Calculated properties

Formula & Symmetry & Theory & Result \\
\hline
orthorhombic MnNp$_{2}$N$_{3}$ & No. 71 & r²SCAN & imaginary part of the interband dielectric function at 3 eV 9.0; imaginary part of the interband dielectric function at 5 eV 9.3 \\
tetragonal CaMoNiP$_{2}$ & No. 119 & r²SCAN & Re(ε) at 633 nm 5.9; dielectric loss factor ε″ at 633 nm wavelength 17 \\